tetragonal GaAl2As3 (space group I-4m2); HSE06; calculated E_g (direct) 2.090 eV
TiTaN2 (space group P-3m1), (10-10) surface, 10.2 Å film; PBE; average DOS within approximately ±0.2 eV of the Fermi level 0.493 states/eV per atom
HfTi3O8 (space group C222), neutral O vacancy (site 2 of 3), 36-atom cell; HSEsol; calculated largest eigenvalue gap in the neighborhood of the Fermi level 3.049 eV; calculated energy gap between occupied and unoccupied states 0.634 eV; net μ_spin per cell 0.007 Bohr magnetons; largest single-site spin moment (m_max) 0.002 Bohr magnetons
collapsed tetragonal CaFe2As2, (101) slab, 3.7 Å thick film; PBE (remark: doubtful); electron affinity 4.4 eV
orthorhombic VGeSn (space group Fdd2), (010) slab, 11.2 Å thick film; rVV10; electron work function 4.4 eV
AgI (space group I-4m2), S substituting for I, under +3% of biaxial strain in the (001) plane, 1 in 16; revPBE (remark: doubtful); net μ_spin per cell 0.001 Bohr magnetons; largest single-site spin moment (m_max) 0.000 Bohr magnetons
rhombohedral TiHfCN (space group R3m), (11-20) slab, 9.4 Å thick film; PBEsol; electron work function 3.4 eV
trigonal ordered In0.5Ga0.5As (space group P3m1), Se substituting for As (next to 1 Ga and 3 In), 1 out of 18; PBE; a 4.235 Å; c 6.934 Å; ⟨d⟩ from the doped site to its 4 NNs 2.707 Å; ΔV_atom/V_atom 0.753 %
B2 RhAl, (110) slab, 6.4 Å thick film; PBEsol; electron work function 4.9 eV
chalcopyrite LiInTe2, (110) slab, 11.5 Å thick film; rev-vdW-DF2 (remark: doubtful: it includes the strain energy of another functional's geometry); surface energy σ 0.4 J/m^2
rhombohedral LiGdSe2 (space group R-3m), (11-20) slab, 4.1 Å thick film; PBEsol; surface energy σ 0.7 J/m^2
monoclinic GaNbO4 (space group C2/m), (001) slab, 6.3 Å thick film; r²SCAN; electron affinity 3.0 eV